Q: What does ωB97X-D3(BJ) give for the gas-phase protolysis Rh(acac)(cod) + (CH3)3CNH2 → Rh((CH3)3CNH)(cod) + Hacac (Hacac: acetylacetone (enol), acac: acetylacetonate, cod: 1,5-cyclooctadiene)?
A: The first reactant's reacting Rh–O bond length is 2.05 Å, the Rh-O Mayer BO (reacting bond, reactant 1) is 0.70, the Hirshfeld stockholder charge of the first reactant's rhodium atom is 0.34 e, the reacting H-N bond distance in reactant 2 is 1.02 Å and the Mayer bond index for the H-N bond that reacts in the second reactant is 0.99.

Q: What does DD-r2SCAN give for a Ga-for-Ti substitution in rutile (titanium dioxide) (spin-polarized, total moment 2 μB at charge state +1 and 1 μB at charge state 0) (remark: depends on the cell's size; such values missed their lab check)?
A: The effective vibrational quantum ħΩ at charge +1 along the generalized coordinate Q between charge states +1 and 0 is 29 meV, the lattice relaxation energy in charge state 0, starting from the relaxed structure of charge state +1 is 1.36 eV, the mean number of phonons emitted (Huang–Rhys factor) on relaxing in charge state 0 from the charge +1 geometry is 36, the effective vibrational quantum ħΩ at charge 0 along the generalized coordinate Q between charge states +1 and 0 is 33 meV and the emission linewidth at 0 K for electron capture by the +1 charge state is 0.53 eV.

Q: What does r²SCAN give for polar orthorhombic (Pca21) ZrO2 with La on 6.25% of the cation sites and Ta on 6.25% of the cation sites (in-plane cell vectors of the polar phase's (001) plane scaled by 0% biaxial strain, own orientation of lowest energy, one special quasi-random Zr28La2Ta2O64 cell) (remark: not checked against measurements)?
A: The relative energy with respect to the ferroelectric Pca2_1 film is 0.0 meV per formula unit.

Task: estimate the HSE06 on r2SCAN geometries result for an O atom (bonded to 2 In and 2 Zn; 3.79 Å from the defect) at an O vacancy with one H 2.4 Å away (charge -1; as H on metal; the missing O was bonded to 2 In, 1 Ga and 1 Zn; the metals nearest to the vacant site are In at 1.5 Å, In at 1.8 Å, Zn at 2.6 Å, Ga at 2.9 Å and Zn at 3.7 Å) in amorphous InGaZnO_x (In/Ga/Zn molar ratio 5/1/3) (remark: such values missed their lab check; a learned potential made the glass; it may ionize in a larger cell; metals trap two of the electrons, and in HSE06 such forms are almost never as stable as charge +1).
Answer: ¹⁷O quadrupolar coupling constant C_Q -2.54 MHz

Task: estimate the CCSD(T)//ωB97X-D3(BJ) result for the gas-phase dissociation SiMe2Ph → SiMe2 + Ph (remark: not checked against measurements).
Answer: bond dissociation energy at 0 K 3.19 eV

Q: What does DD-PBE0 give for a-In-Ga-Sn-O (In:Ga:Sn = 4:1:1) containing an H_i defect (EF − E_CBM = 0, Δμ = 0 with respect to ½H2) (remark: a learned potential made the glass; not checked against measurements)?
A: The SD of E_form over sites (charge state +1) is 0.25 eV and the RMS deviation of the formation energy from its site average (q = -1, q = -1 limited to hydride configurations) is 0.38 eV.

Q: What does DD-PBE0 on HSE06 geometries give for N on O's site next to Ti on Zr's site in monoclinic ZrO2 (P21/c) (charge +2, spin 1/2, on the O site with 3 Zr at a mean 2.09 Å, about C1 symmetry, nucleus: O with 1 N at 1.36 Å, 2 Zr at 2.26 to 2.28 Å and 1 Ti at 2.28 Å, 1.36 Å from the atom with the most spin)?
A: The a_iso(¹⁷O) is -10.6 MHz, the ¹⁷O dipolar hyperfine coupling T (A∥ = a_iso + 2T) is -21.3 MHz, the oxygen-17 quadrupole coupling constant (QCC) is -11.1 MHz and the spin density integrated over the atom's Voronoi cell is 0.123 electrons.

Task: estimate the HSE06 on r2SCAN geometries result for an In atom (bonded to 6 O at 2.14 to 2.32 Å) in amorphous In-Ga-Zn oxide (In:Ga:Zn = 5:1:6) (defect-free, quenched sample 5) (remark: such values missed their lab check, which had only other elements; a learned potential made the glass).
Answer: quadrupole coupling constant C_Q of ¹¹⁵In 170 MHz

Task: estimate the HSE06 on r2SCAN+rVV10 geometries result for single-layer AlGaSSe2 with the α-In2Se3 structure, layer sequence Se–Al–S–Ga–Se from the bottom (reversed form, fourfold metal above, in the cell of the polar form with fourfold metal below) (remark: not checked against measurements; the polar form has no barrier to reversal).
Answer: total energy minus that of the polar structure -339.50 meV per 5-atom cell and step in the planar-averaged electrostatic potential, upper vacuum minus lower 2.018 V

Q: What does r2SCAN+rVV10 give for the reaction AsH2C(CH3)3(g) → AsHC(CH3)3* + H* (dissociative adsorption) at the two atoms of one dimer (bare As and bare As) on clean GaAs(001) beta2(2x4) (first-layer dimer, supercell area 2.55 nm²)?
A: The TS distance between the two As atoms that become bonded is 3.06 Å, the transition-state interatomic distance of the H–As bond made in the reaction is 1.53 Å, the TS bond length of the As–H bond that is cleaved is 2.53 Å and the lower bound on the imaginary frequency of the transition state is 446 cm⁻¹.

Task: estimate the RPBE//r2SCAN+rVV10 result for H-passivated Ge(111) slab, one H per top Ge atom, with 1.6 HCl per square nanometre adsorbed on it (1.25 nm² surface cell) (remark: a rebuilt layer, which a real surface needn't reach; r2SCAN+rVV10 missed its lab check on level shifts).
Answer: vacuum level offset between the modified and unmodified surfaces (modified minus unmodified), referenced to the bulk-like region of the slab 0.71 eV

Q: What does r2SCAN on HSE06 geometries give for the Ge–S complex (Ge_Si–S_O) in α-quartz silica (P3221) (charge -1, spin 1/2, about C1 symmetry, nucleus: O with 1 Si at 1.59 Å and 1 Ge at 1.81 Å, 1.81 Å from the atom with the most spin) (remark: a lower, rearranged state exists)?
A: The oxygen-17 quadrupole coupling constant (QCC) is -5.37 MHz and the spin density integrated over the atom's Voronoi cell is 0.029 electrons.